Computed values

DFT (LDA) run on Zr5Pb3Sb (zirconium lead antimonide) (No. 193), point defect In(Pb), 1 of 12 replaced (remark: doubtful: it includes the strain energy of another functional's geometry) finished: energy of substitution = 0.0 eV
DFT-PBEsol run on Co-åkermanite (Ca2CoSi2O7), point defect Na(Ca), 1 of 8 replaced finished: energy of substitution = 2.5 eV
DFT-PBEsol run on TiNbAl2 intermetallic (No. 123), point defect Hf(Nb), 1 of 8 replaced finished: energy of substitution = 0.0 eV
r2SCAN+SOC run on Nb6MoRu intermetallic (No. 139), point defect Ir(Ru), 1 of 4 replaced finished: energy of substitution = -0.6 eV
DFT-HSE06 run on LiZrRhSn intermetallic (No. 216), point defect Pd(Rh), 1 of 8 replaced (remark: doubtful: it includes the strain energy of another functional's geometry) finished: energy of substitution = 1.5 eV
optB86b-vdW run on CaPtSb (Pnma), Bi substituting for Sb, 1 in 8 (remark: doubtful: it includes the strain energy of another functional's geometry) finished: energy of substitution = 0.6 eV
DFT-PBEsol run on Cu4ZnAl3 intermetallic (No. 51), point defect In(Al) (site 1 of 3), 1 of 12 replaced (remark: doubtful) finished: energy of substitution = 0.9 eV
DFT-HSE06 run on Ba2SrNBi (No. 10), point defect Sn(Bi), 1 of 6 replaced (remark: doubtful: it includes the strain energy of another functional's geometry) finished: energy of substitution = 1.6 eV
DFT-PBEsol run on SrCrF5 (strontium chromium fluoride) (No. 15), point defect O(F) (site 3 of 3), 1 of 20 replaced finished: energy of substitution = 2.2 eV
rVV10 run on WMoS2Te2 (P21/m), Sc substituting for Mo, 1 in 4 finished: energy of substitution = -1.5 eV
DFT-PBEsol run on Sc2PdAu intermetallic (No. 123), point defect Hf(Sc), 1 of 16 replaced finished: energy of substitution = 0.7 eV
PET-MAD-S 1.6 (machine-learned potential) run on InGa4As2Sb3 (No. 160), point defect Se(Sb) (site 3 of 3), 1 of 9 replaced finished: energy of substitution = -0.3 eV
DFT-PBEsol run on NiAs-type AlAs, point defect Li(Al), 1 of 18 replaced finished: energy of substitution = 0.0 eV
DFT-r2SCAN run on cation-ordered rock-salt Li3NbO4, point defect Hf(Nb), 1 of 4 replaced (remark: doubtful) finished: energy of substitution = 1.3 eV
BEEF-vdW run on ZrSiP2 (P1), As substituting for P (next to 1 Si), 1 in 14 (remark: doubtful: it includes the strain energy of another functional's geometry) finished: energy of substitution = 0.5 eV
DFT-PBEsol run on Ba3Au2Zn2P4 (P-3m1), Cu substituting for Zn, 1 in 8 finished: energy of substitution = 0.4 eV
DFT-r2SCAN run on high-pressure delta-V2O5, point defect Ag(V), 1 of 8 replaced finished: energy of substitution = 11.2 eV
rVV10 run on GeBi4Te7 (P-3m1), Ti substituting for Ge, 1 in 4 finished: energy of substitution = -0.2 eV
DFT-HSE06 run on In7As5Sb2 (Cm), S substituting for As (site 1 of 5), 1 in 15 (remark: doubtful) finished: energy of substitution = 0.1 eV
PET-OMat-S (machine-learned potential) run on VCo3 intermetallic (No. 221), point defect As(Co), 1 of 24 replaced finished: energy of substitution = -0.1 eV
DFT-PBEsol run on La3Au3Sb4 (lanthanum gold antimonide) (No. 220), point defect Bi(Sb), 1 of 16 replaced finished: energy of substitution = 0.3 eV
r2SCAN+rVV10 run on Ba2MgAs2 (barium magnesium arsenide) (No. 36), point defect Cs(Ba) (7-fold site), 1 of 12 replaced finished: energy of substitution = 2.8 eV
MACE-MPA-0 (machine-learned potential) run on NbS (P3m1), Mn substituting for Nb, 1 in 18 finished: energy of substitution = 1.1 eV
PET-OMAD-S (machine-learned potential) run on CaMg14Hf (P-6m2), Sn substituting for Mg (next to 2 Ca and 10 Mg), 1 in 28 finished: energy of substitution = -0.9 eV
PET-OMat-S (machine-learned potential) run on TaNbN (tantalum niobium nitride) (No. 164), point defect W(Nb), 1 of 8 replaced finished: energy of substitution = 1.3 eV
PET-OMAD-S (machine-learned potential) run on Mg6PtIn2 (P31m), Ag substituting for In, 1 in 12 finished: energy of substitution = 0.0 eV
r2SCAN+D3(BJ) run on Be3ZnTe4 (beryllium zinc telluride) (No. 215), point defect Ga(Be), 1 of 12 replaced finished: energy of substitution = 1.4 eV
DFT-r2SCAN run on Ca2Mg3Y (P4/mmm), Cd substituting for Mg (14-fold site), 1 in 12 finished: energy of substitution = -0.6 eV
PET-OMat-S (machine-learned potential) run on Cs2MnFeC6N6 (No. 139), point defect P(C), 1 of 12 replaced finished: energy of substitution = 1.5 eV
SOGGA run on gamma TiAl, point defect Hf(Ti), 1 of 16 replaced finished: energy of substitution = 0.2 eV
DFT-PBEsol run on Hf2CuAs4 (hafnium copper arsenide) (No. 115), point defect Ag(Cu), 1 of 4 replaced finished: energy of substitution = 0.6 eV
r2SCAN+SOC run on CaPdAlSi2 (calcium palladium aluminum silicide) (No. 119), point defect Ga(Si), 1 of 18 replaced (remark: doubtful: it includes the strain energy of another functional's geometry) finished: energy of substitution = -0.1 eV